Simulation summary

r2SCAN meta-GGA run on monoclinic Cu3Ag2Al2 [C2/m] finished: CIELAB lightness L* = 80, a* value = 5, b* = 5, chroma (C*ab) = 7
r2SCAN meta-GGA run on hexagonal Ca2RhZn3 [P63/mmc] finished: density of states at the Fermi level = 0.56 per eV per atom